Calculated properties

Calculations on potassium replacing gallium in gallium(III) nitride (GaN) (charge 0, spin 1, about Cs symmetry, nucleus: K with 5 N at 2.35 to 3.05 Å, part of the defect, 2.35 Å from the atom with the most spin) with r2SCAN on HSE06 geometries (remark: the sign means little, as η is near 1) yield a quadrupole coupling eQVzz/h of ³⁹K of 3.73 MHz. With r2SCAN+rVV10//rev-vdW-DF2, we obtain for the Mo((CH3)3CN)2(N(CH3)2)2* → Mo((CH3)3CN)(N(CH3)2)2* + (CH3)3CN* step on Mo(321) with a preadsorbed NH layer of 9.0 nm⁻² (1.67 nm² cell) (remark: the same calculation in rev-vdW-DF2 missed its lab check on clean surfaces' barriers; the barrier may be far too high, as the path may not begin at the reactant's lowest pose; the layer rearranges into a higher form than its reference, and a lower one may exist; the search may have missed a lower arrangement of the layer; DFT didn't follow the whole path; the clean surface's value is doubtful) an energy of the transition state less that on the clean surface, both relative to the gas of 5.16 eV. Calculations on a Cl atom (in Cl3W; bonded to W) of reacted WCl5 (split into Cl3W (on Si) and 2 × Cl (on Si)) on unpassivated silicon (100) in the p(2×2) tilted-dimer structure (coverage 0.85 per nm²) with r2SCAN on r2SCAN+rVV10 geometries (remark: other products may be lower) yield a Bader charge of Cl (ground state) of -0.49 e. Calculations on the gas-phase proton-transfer reaction SnH3Cl + H2 → SnH4 + HCl with ωB97M-V//ωB97X-D3(BJ) yield a reaction enthalpy at 298 K of 70.5 kJ/mol, a Gibbs energy of reaction at 100 °C and 1 bar of 67.2 kJ/mol, a Gibbs energy of reaction at 200 °C and 1 bar of 66.7 kJ/mol, a Gibbs energy of reaction at 300 °C and 1 bar of 66.4 kJ/mol and a Gibbs energy of reaction at 400 °C and 1 bar of 66.2 kJ/mol. With optB88-vdW//rev-vdW-DF2, we obtain for the reaction AlH(Me-amd)* → Al(Me-amd)* + H* on Al/Ru-terminated RuAl(110) (Me-amd: N,N'-dimethylacetamidinate) (remark: the same calculation in rev-vdW-DF2 missed its lab check; the top lies below the separated reactants or products) an activation barrier from the adsorbed reactant of 0.11 eV. With r2SCAN ΔSCF on r2SCAN+rVV10 geometries, we obtain for a surface Ge atom (bonded to 3 Ge, and to C of the adsorbate; 0.5 Å below the adsorbate-free surface's top heavy atom) beside intact adsorbed MgCp2 on unpassivated germanium (100) in the p(2×2) tilted-dimer structure (coverage 0.78 per nm²) (remark: its lab check passed, but had no case like this; partly dissociated, with a bond stretched by over 18%; a 3p hole stands in for the 3d one) a core-level Ge 3d5/2 binding energy (from the vacuum level of the adsorbate-free surface, calibrated to one measured line) of 33.91 eV, a core-level Ge 3d5/2 binding-energy shift (relative to the substrate's own line) of 0.11 eV, an initial-state part of the Ge 3d5/2 shift (relative to the substrate's own line) of 0.03 eV and a final-state (screening) part of the Ge 3d5/2 shift (relative to the substrate's own line) of 0.08 eV. With harmonic transition-state theory on optB88-vdW//rev-vdW-DF2, we obtain for the elementary step SiIN(C(CH3)(NCH3))(CH3)* → SiI* + Me-amd* on CoSi2(110) with mixed Co/Si termination (Me-amd: N,N'-dimethylacetamidinate) (remark: the same calculation in rev-vdW-DF2 missed its lab check on barriers) a log10 of the forward rate constant in s⁻¹ (200 °C) of 8.4, a log10 of the forward rate constant in s⁻¹ (300 °C) of 9.2, a log10 of the forward rate constant in s⁻¹ (400 °C) of 9.8 and a log10 of the backward rate constant in s⁻¹ (300 °C, per site at unit coverages) of 4.7. Calculations on diffusion of the pair of substitutional S and a vacancy on Al sites along the coincidence interface of Al-terminated θ-CuAl2(001) with TiN(001) (matched at 1:4 surface cells, rotated by 0°, TiN strained by 0.3% and 0.3%) with RPBE (remark: the same calculation in r2SCAN missed its lab check; an idealized interface) yield a segregation energy from the same defect in bulk CuAl2 (negative if bound) of -0.65 eV. With LAK on r2SCAN geometries, we obtain for an O atom (bonded to 4 In; 3.75 Å from the defect) at an O vacancy (charge +2; the missing O was bonded to 3 In; nearest metals In at 2.0 Å, In at 2.0 Å, In at 2.2 Å, In at 3.4 Å and In at 3.4 Å) in a-InZnO (In:Zn = 2:1) (remark: such values missed their lab check; a learned potential made the glass; the sign means little, as η is near 1) a quadrupole coupling C_Q of ¹⁷O of -2.19 MHz. With r2SCAN, we obtain for an extra K atom in amorphous MoN (relaxed from the largest voids, mean over sites) (remark: this method missed its lab check; a learned potential made the glass; other atoms move most in some hops; the glass settled further at some sites; an estimate, as the glass settled further at some sites; single hops understate the barrier to diffusion) a solution energy at the easiest hop's saddle (against bulk K) of 3.93 eV. Calculations on the aqueous Ga(OH)2(H2O)-OGa(OH)2(H2O) + HF2⁻ reaction (Ga–O cleavage, Ga2O3 cluster model) (3 further explicit waters, etchant at 1 mol/L, a path on which the metal first binds the new group) with ωB97M-V/SMD//B3LYP-D4 (remark: this method missed its lab check; includes the metal's uptake of water; the metal may hold too few waters; forms with a further bridge, which can be much lower, were left out) yield an electronic energy of the reactant complex relative to the separated reactants of -93.1 kJ/mol and an electronic energy of the first transition state relative to the separated reactants (Ga-F forms) of -82.4 kJ/mol. Calculations on the gas-phase ligand exchange TiHCpCl2 + SiH4 → TiH2CpCl + SiH3Cl with r2SCAN-D4//ωB97X-D3(BJ) (remark: not checked against measurements; the saddle lies below the separated products) yield an activation enthalpy at 298 K (from separated reactants, singlet path) of 83.5 kJ/mol.